First-principles data

compound; space group; theory; remark; relative energy vs. the Cm polymorph [meV per atom]
ordered ZnS₀.₅Se₀.₅; P4̄m2; LDA; doubtful: it includes the strain energy of another functional's geometry; -4.56
CsCl-type CuZr; -; r²SCAN; doubtful: it includes the strain energy of another functional's geometry; 43.56
GaBr₂ (gallium(II) bromide); P3̄m1; LDA; doubtful: it includes the strain energy of another functional's geometry; 139.8
SrSnSe₂; Pmc2₁; WC; -; 8.39
SrRh₂SiGe; I4mm; SCAN; doubtful: it includes the strain energy of another functional's geometry; -1.69